Simulation summary

1. NdPO4 in P2_1/c: r2SCAN (remark: without LO-TO splitting) ω_max(Γ) 1098 cm-1
2. Ba2As6O11 in P1: r2SCAN (remark: without LO-TO splitting) ω_max(Γ) 833 cm-1
3. neodymium selenide NdSe2 in P2_1/c: r2SCAN+rVV10 (remark: without LO-TO splitting) ω_max(Γ) 210 cm-1
4. lanthanum nickel oxide La3Ni2O7 in Cmcm: r2SCAN+U (remark: without LO-TO splitting) ω_max(Γ) 614 cm-1